Computed values

GGA-PBEsol gives the band of the Si-O stretch of OH bonded to Si (2 modes per cell) at the reacting site before the step O-Ru(EtCp)* + N2H4 → O-Ru(NHNH2)* + EtCpH (earlier: Ru(EtCp)(dmpd) binds at O-H and loses dmpd as Hdmpd; dmpd = 2,4-dimethylpentadienyl) on alpha-cristobalite SiO2 (101) surface carrying 4.9 × 10¹⁴ single silanols/cm² (1.6 nm² per periodic cell) (remark: not checked against measurements; another conformer than in r2SCAN+rVV10) an infrared intensity (per cell, field normal to the surface) of 89 km/mol.